We ran TM on monoclinic tin lead chloride (SnPb3Cl8) (Cm, no. 8) (remark: doubtful: it includes the strain energy of another functional's geometry) and found that its ΔE_mix vs. P21/m PbCl2 and P21/m SnCl2 is 1.881 meV atom⁻¹.